{"compound": "GaInSbAs", "space_group": "Pmc2_1", "method": "PBEsol", "volume per atom [A^3/atom]": 28.3}
{"compound": "Sn5GeSi3C", "space_group": "Cm", "system": "P = 0.5 GPa", "method": "optB88-vdW", "volume per atom [A^3/atom]": 25.8}
{"compound": "FeSb2 (iron diantimonide)", "space_group": "I4/mcm", "method": "PBEsol+SOC", "electronic DOS in a window of about ±0.2 eV centered on the Fermi energy [states/eV per atom]": 0.835, "largest local spin magnetic moment μ_spin [μB]": 2.376, "largest orbital moment magnitude on any atom [μB]": 0.107}
{"compound": "TaGaBa2O6", "space_group": "Fm-3m", "method": "LDA", "remark": "without LO-TO splitting", "highest optical phonon frequency at Γ [1/cm]": 811}
{"compound": "alpha-silver aluminium oxide", "system": "applied [0001]–[11-20] shear of +4.5%", "method": "r2SCAN", "static k value": 10.1}
{"compound": "Ge2Si", "space_group": "Imm2", "system": "-4.5% uniaxial strain along [001]", "method": "TM", "energy difference ΔE with respect to the unstrained lattice [meV atom⁻¹]": 12.96, "uniaxial stress (+ tensile, − compressive) [GPa]": -4.019}
{"compound": "BaPbSn2F8", "space_group": "Imm2", "method": "HLE17", "directionally averaged hole effective mass (harmonic mean) [mₑ]": 2.632}
{"compound": "ZnCuLi3Hf", "space_group": "R3m", "method": "HSE03+SOC", "electronic DOS in a window of about ±0.2 eV centered on the Fermi energy [states/eV per atom]": 0.187}